Simulation summary

transition-state theory on optB88-vdW//r2SCAN+rVV10 run on hydroxylated monoclinic ZrO2 (-111) surface with a bridging OH density of 4.5 nm⁻², reaction [C2H3O2]* + Zr(NMe2)4 → NMe2* + [C2H3O2]Zr(NMe2)3* (Zr(NMe2)4 = tetrakis(dimethylamido)zirconium) at a full inhibitor layer of acetic acid (bound by AcOH + OH* → C2H3O2* + H2O; 4.5 per nm²), less one molecule per cell,, 1.33 nm² supercell, gas pressure 10 Pa (remark: not checked against measurements; from a constrained structure, not a true saddle; in the adsorbed product the ligand only bridges to the surface; the constraint may raise the top; the product can fall back, so it assumes a further step that takes 1 s; with estimated vibrations) finished: log10 of the net rate per site in s⁻¹, ignoring competing reactions (150 °C) = -13.1, log10 of the net rate per site in s⁻¹, ignoring competing reactions (250 °C) = -14.7, log10 of the net rate per site in s⁻¹, ignoring competing reactions (350 °C) = -15.7
r2SCAN ΔSCF on HSE06 geometries run on amorphous InGa3Zn2O8 capped with amorphous Al2O3, O atom (bonded to 3 Al at 1.75 to 1.96 Å; 2.3 Å from the defect's centre; 5.4 Å into the amorphous Al2O3 from the interface) at an O vacancy (charge +2; 5.2 Å into the amorphous Al2O3 from the interface) in a stack (remark: atoms' shifts narrowly missed their lab check; one small model of the interface) finished: core-level O 1s binding-energy shift (relative to the same atom without the defect) = 0.94 eV